Calculated properties

According to r2SCAN, the (100) surface of Cd3Zn2Se2Te3 (Imm2) (4.3 Å film) has a surface energy σ of 0.25 J/m².
According to r2SCAN, Ag2CoSc3 (Cmmm) has a calculated band-gap energy of 0.00 eV.
According to r2SCAN, Hf_Zr (13-fold site) in Fe2Si4Zr3 (C2/m) (substitution level 1/9) has an energy of substitution of 0.09 eV.
According to PBEsol, double perovskite La2MnNiO6(010) surface (P2_1/c) (8.1-Å-thick slab) has a CBM depth below vacuum of 4.79 eV.
According to HSE06, P_N in N4YZr4 (I4/m) (substitution level 1/16) has a DOS near E_F (about ±0.4 eV) of 0.278 states/eV per atom.
According to PBEsol, CoHfSi3(100) surface (Cmmm) (5.7-Å-thick slab) has a DOS near E_F (about ±0.2 eV) of 0.699 states/eV per atom.
According to PBEsol, Sc_Ti in AlCTi2 MAX phase (substitution level 1/16) has an energy of substitution of 0.79 eV.
At the r2SCAN level, AuIn6Pd5(001) surface (P2/m) (14.0-Å-thick slab) (remark: doubtful: it includes the strain energy of another functional's geometry) shows a surface energy σ of 0.74 J/m².
According to OFR2, Ga substituting for Al in Nb6WAl (Pm-3) (1 in 4) has a DOS near E_F (about ±0.4 eV) of 0.820 states/eV per atom.
At the r2SCAN level, As2Cs2Ge (Ibam) shows an a-axis lattice constant of 7.677 angstrom, a lattice constant b of 14.68 angstrom and a lattice parameter c of 6.643 angstrom.
According to r2SCAN, neutral v_B (site 4 of 4) in B2GaP3 (Cm) (pure-element reservoirs, 24-atom supercell) (remark: doubtful: the cell, or its vacuum, may be too small for this result) has a ΔE_f of 2.36 eV.
According to HSE06, Cl7IRb4 (Amm2) has an atomic volume of 40.1 A^3/atom.